Simulation summary

At the HSE06 hybrid DFT level, barium trisulfide (100) in Aea2 (t_film = 6.8 Å) shows an average nearest-neighbor distance of 2.319 Å, a slab thickness d between the centres of the outermost atoms of 5.264 Å and a shortest interatomic distance of 2.062 Å. At the HSE06 hybrid DFT level, Ba4PbTe5 in I4/mmm shows a V/N of 41.9 Å³ per atom.